Calculated properties

* IrAu₂Zn₅ [I4/mmm]: PBEsol DOS within ~0.2 eV of EF 0.271 states/eV per atom, polycrystalline shear modulus in the Voigt-Reuss-Hill approximation 49.05 GPa, isotropic Young's modulus in the Voigt–Reuss–Hill (VRH) scheme 133.2 GPa, c11 216.9 GPa, c12 111.5 GPa, c13 140.0 GPa
* Cs₂IrCl₄Br₂ [I4/mmm]: LDA DOS within ~0.2 eV of EF 0.880 states/eV per atom, spin polarization near the Fermi level -60.82 %, largest atomic spin magnetic moment 0.617 μB
* V2CAs2 [R-3m], sheet, 1 layer: rVV10 DOS within ~0.2 eV of EF 0.741 states/eV per atom
* YbFe4Ge2 [P42/mnm], (100) surface, 10.6 Å film: rMS-RPBEl (remark: 4f moments left out) DOS within ~0.2 eV of EF 0.760 states/eV per atom, spin polarization near the Fermi level -22.00 %, largest atomic spin magnetic moment 2.393 μB
* CmAs [Fm3̄m]: HISS DOS within ~0.2 eV of EF 0.062 states/eV per atom, spin polarization near the Fermi level 86.16 %, largest atomic spin magnetic moment 6.838 μB
* VRuGa [I4mm], (100) surface, 10.5 Å film: r2SCAN DOS within ~0.2 eV of EF 0.637 states/eV per atom
* ScIrCoGa [F-43m], (110) surface, 12.9 Å film: BLYP DOS within ~0.2 eV of EF 0.563 states/eV per atom
* RuPt₄Pd₃ (100) [I4/mmm], 9.7 Å film: HSE06 DOS within ~0.2 eV of EF 0.911 states/eV per atom
* WTiO₄ (110) [I4₁md], 4.7 Å film: HSE06 DOS within ~0.2 eV of EF 0.259 states/eV per atom
* Zr4TiC5 [I4/mmm], (110) surface, 4.6 Å film: PBEsol DOS within ~0.2 eV of EF 0.144 states/eV per atom
* LaFe2Si, (11-20) film, about 8 Å thick (on the ordered crystal's own axes), with Mn for the outermost Fe: PBEsol DOS within ~0.2 eV of EF 0.882 states/eV per atom, spin polarization near the Fermi level -9.67 %, largest atomic spin magnetic moment 2.425 μB
* CaRh₂GaGe [I4mm]: WC DOS within ~0.2 eV of EF 0.422 states/eV per atom